With ωB97M-V//ωB97X-D3(BJ), we obtain for the gas-phase ion-pair formation e⁻ + AlCl(NMe2)2 → AlCl(NMe2)⁺ + NMe2⁻ + e⁻ (remark: not checked against measurements) a thermochemical threshold E_th(0 K) of 10.49 eV. Calculations on the reaction H* + H* → H2(g) (recombinative desorption) at the two atoms of one dimer (Si-H and Si-H) on H-covered Si(001)-2×1, with one Sb atom just under the site (2.36 nm² cell) with r²SCAN+rVV10 (remark: its electronic state is in doubt) yield a zero-point energy correction to the activation energy of -0.16 eV. With scalar-relativistic r²SCAN, we obtain for a pair of neutral Al and Tl atoms in vacuum (lowest electronic state found, relative to the separate atoms) (remark: not checked against measurements; lacks spin-orbit coupling, which matters here) an interatomic potential energy U(r) at r = 1 Å of 132.7 eV, an interatomic potential energy U(r) at r = 1.1 Å of 84.96 eV, an interatomic potential energy U(r) at r = 1.2 Å of 55.29 eV, an interatomic potential energy U(r) at r = 1.3 Å of 36.46 eV, an interatomic potential energy U(r) at r = 1.4 Å of 24.20 eV and an interatomic potential energy U(r) at r = 1.5 Å of 16.01 eV. Calculations on SiH2I2 on Si-terminated NiSi2(111) with detailed balance with unit sticking on optB88-vdW//rev-vdW-DF2 (remark: the same calculation in rev-vdW-DF2 missed its lab check on binding energies) yield a log10 of the desorption rate constant in s⁻¹ at 200 °C of 10.5, a log10 of the desorption rate constant in s⁻¹ at 300 °C of 11.5 and a log10 of the desorption rate constant in s⁻¹ at 400 °C of 12.2. Calculations on a shorted capacitor of tetragonal (P4mm) KNbO3 (001) between TiC(001) electrodes (16 cation planes thick, ending in NbO2 below and KO above, rock-salt TiC strained to fit the film, abrupt single-domain model, polarized toward the top interface, at the interface that the polarization points toward) with r²SCAN+rVV10 (remark: not checked against measurements; the electrode is strained by up to 8.1%) yield an interfacial separation (outermost film cations to first electrode plane) of 2.61 angstrom, an interface-plane rumpling on the electrode side of 1.03 angstrom, a total Bader charge in the interface-side half of the electrode slab of 2.26 e/nm², a mean Bader charge on the outermost oxygen atoms of the film of -1.25 e and a signed distance from the film's outermost cation plane to its outermost oxygen atom (outward positive) of 0.13 angstrom. Calculations on an O vacancy near the interface of amorphous SiO2 on amorphous InGaZnO4 (model 2) (1.8 Å into the amorphous SiO2 from interface 1, total charge +1, reaction: among the atoms of Si-H-Si, a step that breaks In-O, In-O, Zn-O, O-Si and Si-H and forms In-O, In-O, Si-Si and O-H) with HSE (remark: one path at one site in one model; a more direct path may be much lower; more than one step, with one saddle converged; not checked against measurements) yield an E_TS − E_IS of 3.49 eV. With scalar-relativistic CCSD(T), we obtain for a pair of neutral Lu and Tl atoms in vacuum (lowest electronic state found, head-on collision, by centre-of-mass energy) (remark: not checked against measurements) an apsis of the collision at 300 eV of 1.014 angstrom. Calculations on the gas-phase reaction [LiBr]2 → 2 LiBr with CCSD(T)//PBE0-D3(BJ) yield a dissociation enthalpy at 298 K of 201.6 kJ/mol. With r²SCAN, we obtain for the recoil ejection of SiCl3 from the surface of (100)-oriented Si0.5Ge0.5 (2×1 reconstruction, starting termination of one H per dimer atom, subsequent HCl uptake of 4.9 nm⁻²) (kick along the outward normal to the group SiCl3 as a whole, which has 1 Si-Ge bond to the surface and whose Si lies 1.18 Å below the highest atom, 1.22 nm² cell at 0 K) (remark: not checked against measurements) a single-point removal energy of neutral SiCl3 with no geometry optimization of 2.74 eV. Calculations on N2H4* → 2 NH2* on NH-precovered Ir(111) (7.8 NH/nm²) (1.03 nm² cell) with r²SCAN+rVV10//rev-vdW-DF2 (remark: not checked against measurements; the layer rearranges into a higher form than its reference, and a lower one may exist) yield a reaction energy with each species adsorbed separately of -0.78 eV. Calculations on an hcp Ru(0001) – CrB-type ZrAl(001) heterointerface (listed from the bottom up, matched at 8:3 surface cells, strained by up to 2.8%, each crystal's close-packed rows turned from the last one's by 9°) with r²SCAN + Landauer transport (remark: this method missed its lab check on sharp joins of pure metals; an idealized interface) yield an AR of 2.60 fΩ m², an electron reflection coefficient R (mean), bottom Ru side incidence of 85.5 %, a ⟨R⟩ from the top ZrAl side of 38.5 % and an area-normalised Landauer conductance, G/A of 0.2390 ×10¹⁵ S/m². With r²SCAN-D4//ωB97X-D3(BJ), we obtain for the dissociation of an isolated AlCl2(OSiH3) molecule into AlCl(OSiH3) and Cl⁻ upon capture of a free electron (remark: not checked against measurements) a thermochemical threshold E_th(0 K) of 1.35 eV. Calculations on the reactant complex of the gas-phase abstraction Rh(acac)(cod) + H → Rh(cyclo[CH2CH2CHCHCH2CHCHCH])(acac) + H2 (doublet; acac: acetylacetonate, cod: 1,5-cyclooctadiene) with r²SCAN-D4//ωB97X-D3(BJ) (remark: not checked against measurements) yield an enthalpy at 298 K with respect to the infinitely separated reactants of -96.9 kJ/mol. With r²SCAN ΔSCF on r²SCAN+rVV10 geometries, we obtain for a Hf atom (bonded to 4 N, and to Ru of the surface) of intact adsorbed Hf(NMe2)4 on bare Ru(0001) slab (coverage 0.99 per nm²) (remark: not checked against measurements; less sure for a transition metal in a compound) a core-level Hf 4f7/2 binding-energy shift (relative to Hf bonded to 4 N in gaseous Hf(NMe2)4, after adding the adsorbate-free surface's work function) of -0.04 eV, an initial-state part of the Hf 4f7/2 shift (relative to Hf bonded to 4 N in gaseous Hf(NMe2)4, after adding the adsorbate-free surface's work function) of 2.28 eV and a final-state (screening) part of the Hf 4f7/2 shift (relative to Hf bonded to 4 N in gaseous Hf(NMe2)4, after adding the adsorbate-free surface's work function) of -2.32 eV. Calculations on a substrate-free film of 10 cation layers cut parallel to (11-20) from a wurtzite-type AlN crystal (P63mc) (in-plane lattice relaxed, with areas as cut, bare) with r²SCAN+rVV10 (remark: not checked against measurements) yield a layer-averaged cation Bader charge (cation layer 1 from the surface, mean of top and bottom) of 2.35 e, a layer-averaged cation Bader charge (cation layer 2 from the surface, mean of top and bottom) of 2.42 e, a layer-averaged cation Bader charge (cation layer 3 from the surface, mean of top and bottom) of 2.41 e, a layer-averaged cation Bader charge (cation layer 4 from the surface, mean of top and bottom) of 2.41 e and a layer-averaged cation Bader charge (cation layer 5 from the surface, mean of top and bottom) of 2.42 e. With r²SCAN+rVV10, we obtain for PH3 on beta-Si3N4 (0001) having 6.0 NH2/nm² plus 6.0 NH/nm² (coverage 0.67 per nm², intact) a surface deformation energy of 0.01 eV, an E(adsorbate in adsorbed geometry) − E(relaxed free adsorbate) of 0.00 eV, an E_int between the deformed adsorbate and surface of -0.26 eV, a nonlocal correlation contribution to the adsorption energy (dispersion) of -0.14 eV, a change in zero-point vibrational energy on adsorption of 0.04 eV and a highest harmonic ν̃ of the adsorbate of 2419 cm⁻¹.